We ran optB88-vdW on a (11-20) film of AlBN2 (about 7 Å thick (on the ordered crystal's own axes)) and found that its electron affinity χ is 2.76 eV.
When the (110) surface of TaO2 (I41/amd) (7.1 Å film) is calculated with r2SCAN meta-GGA, the surface energy is 2.05 J m⁻².
We ran DFT (PBEsol) on ordered In$_{0.4}$Ga$_{0.4}$Al$_{0.2}$P (#160) and found that its formation energy per atom is -0.32 eV/atom.
We ran rigid-ion Morse (force field) on Ge2SnSiO8 (P-1) and found that its incompressibility is 270 GPa.